Computed values

HSE06 predicts that Si dangling bond back-bonded to two Si and one O near the HfSiO₄/Si(001) interface (0.6 Å into the Si from interface 2, the lower (001) face of Si against HfSiO4, total charge 0, reaction: Si• + H2O → Si-OH + H) (remark: one path at one site in one model; the bonds that change differ from those named; the released atom ends up bonded, not free; the products have a lower arrangement; not checked against measurements) has an energy of the reaction-path end point relative to the neutral dangling bond and H₂O at infinite separation of -0.26 eV.
rev-vdW-DF2//r2SCAN+rVV10 gives the reaction EtSH → SEt* + H* (dissociative adsorption) on Co(0001) clean surface (A = 0.84 nm² per surface cell) (remark: not checked against measurements) an energy of adsorption before reaction, with negative values for bound states of -1.27 eV, a ΔE_rxn from the separated reactants to the product of -2.11 eV and a reaction energy at the most stable site found, from separated reactants to product of -2.28 eV.
r2SCAN+rVV10 predicts that an S atom (bonded to 3 Cu of the surface) of adsorbed atomic S on bare Cu(111) (coverage 1.14 per nm²) has a length of the shortest bond from sulfur to surface copper of 2.20 angstrom, a longest adsorbate–surface S–Cu bond of 2.21 angstrom and a vertical position with respect to the top non-H surface atom prior to adsorption of 1.6 angstrom.
transition-state theory on rev-vdW-DF2//r2SCAN+rVV10 gives the reaction C5H7O2* + H2 → Hacac + H* at a full inhibitor layer of acetylacetone (enol) (bound by Hacac + NH2* → C5H7O2* + NH3; 3.4 per nm²) on a-Si₃N₄ with 4.3 NH₂/nm² and 4.3 NH/nm² (1.16 nm² surface unit cell, gas-phase pressure of 10 Pa) (remark: r2SCAN+rVV10 missed its lab check on layers' densities and losses; a higher saddle may lie on the way; its edge-sharing tetrahedra may be unusually reactive; one patch of a glass that a learned potential made; the loss may only thin the layer; the slab has a lower form) a log₁₀ of the net reaction rate per surface site (s⁻¹) at 150 °C, side reactions ignored of -20.4, a log₁₀ of the net reaction rate per surface site (s⁻¹) at 250 °C, side reactions ignored of -16.0, a log₁₀ of the net reaction rate per surface site (s⁻¹) at 350 °C, side reactions ignored of -13.0 and a log₁₀ of the net reaction rate per surface site (s⁻¹) at 450 °C, side reactions ignored of -10.8.
harmonic transition-state theory on RPBE//rev-vdW-DF2 gives WO₂F₂(ads) → WOF₂(ads) + O(ads) on the W(110) surface a log₁₀ of the forward rate constant k_f (s⁻¹) at 200 °C of 11.3, a log₁₀ of the forward rate constant k_f (s⁻¹) at 300 °C of 11.5, a log₁₀ of the forward rate constant k_f (s⁻¹) at 400 °C of 11.7, a lg(k_rev/s⁻¹) at 300 °C, site-normalised, unit coverages of 5.8 and a log10 of the probability of reaction per surface impingement from the gas at 300 °C of 0.0.
ωB97X-D3(BJ) predicts that gaseous NbCl (name: niobium monochloride) has a Hirshfeld partial charge on niobium of 0.28 e, a Hirshfeld partial charge on chlorine of -0.28 e, an integrated spin density on the Nb atom (Hirshfeld partitioning) of 3.91 and an integrated spin density on the Cl atom (Hirshfeld partitioning) of 0.09.
RPBE//r2SCAN+rVV10 gives the etch step (*Ge)2(*SiF)GeF + F2(g) → (*Ge)2GeF2 + *SiF2 (F2 breaking the Ge-Si dimer bond) on Si0.5Ge0.5(100)-(2×1), with one F on each dimer atom (1.22 nm² cell) (remark: not checked against measurements; one random arrangement of the alloy) a ΔE from the separated reactants to the product of -6.59 eV.
harmonic transition-state theory on rev-vdW-DF2 gives CH₃C(C)CH₃(ads) → CH₃C(C)CH₂(ads) + H(ads) on the Ru(0001) surface (remark: this method missed its lab check on barriers) a log₁₀ of the forward rate constant k_f (s⁻¹) at 200 °C of 6.5, a log₁₀ of the forward rate constant k_f (s⁻¹) at 300 °C of 7.6, a log₁₀ of the forward rate constant k_f (s⁻¹) at 400 °C of 8.3 and a lg(k_rev/s⁻¹) at 300 °C, site-normalised, unit coverages of 4.5.